Sr2Pd6CuGe (C2/m, no. 12) by r2SCAN meta-GGA → bulk resistivity times mean free path along the axis where the product is largest 25.4 ×10⁻¹⁶ Ω m²
Mg3In3Ga2 (C2/m, no. 12) by r2SCAN meta-GGA → bulk resistivity times mean free path along the axis where the product is largest 12.4 ×10⁻¹⁶ Ω m²
ZrPdGa (P63/mmc) by r2SCAN meta-GGA → bulk resistivity times mean free path along the axis where the product is largest 22.5 ×10⁻¹⁶ Ω m²
CaTi2Rh2 (I4/mmm, no. 139) by r2SCAN meta-GGA → bulk resistivity times mean free path along the axis where the product is largest 17.7 ×10⁻¹⁶ Ω m²